* (11-20)-oriented CoNiCu2 surface (space group #166), film 7.4 angstroms in thickness: r²SCAN electron work function 4.38 eV